Calculated properties

DFT (r2SCAN) predicts that the 193Ir Mössbauer parameters of orthorhombic SrCa2Ir (space group Cmcm) has a QS(Ir) of 1.25 mm/s, an Ir-site V_zz of 7.53 ×10²¹ V/m² and an Ir-site field-gradient asymmetry parameter of 0.69.
r2SCAN with HSE06 band edges gives V on Al's site in θ-Al2O3 (space group C2/m) (site 4i at 0.34 0 0.18) (remark: further charges may be stable) a no-phonon line energy for electron trapping by the defect in charge state +1 of 3.99 eV, a lattice reorganization energy λ (e⁻ capture, initial q = +1) of 1.09 eV, an avg. phonon energy (e⁻ capture at q = +1) of 96 meV, a PL peak position for radiative electron capture by the +1 charge state of 2.89 eV and an emission FWHM at room temperature for electron capture in charge state +1 of 0.78 eV.